Calculated properties

crystal  system  method  remark  binding energy Eb of the platinum 4f7/2 level with respect to the Fermi energy after calibration to one experimental line [eV]  Pt 4f7/2 relative binding energy (substrate line set to zero) [eV]
clean Pt(111) surface  surface Pt atom (bonded to 9 Pt, and to Mo of the adsorbate; level with the adsorbate-free surface's top heavy atom) beside the adsorbed product of the step MoO2Cl2 → MoOCl2* + O*, coverage 0.94 × 10¹⁴ cm⁻²  RPBE ΔSCF on r2SCAN+rVV10 geometries  its lab check passed, but had no case like this; the program warned about the relaxation's electronic state; the product may have lower forms  70.82  -0.24